compound  case  method  remark  excess energy of Mn on a substitutional site over the most favorable Mn configuration there [eV]  ΔE(Mn_Cu–V_Cu) vs. the lowest-energy Mn configuration there [eV]
Mn diffusion along the coincidence interface of Cu(111) with C-terminated 3C-SiC(-1-1-1)  commensurate 13:9 interface supercell, rotated 13.9°, SiC strained -1.4%/-1.4%  DFT (PBEsol)  the same calculation in r2SCAN missed its lab check; an idealized interface  0.00  0.61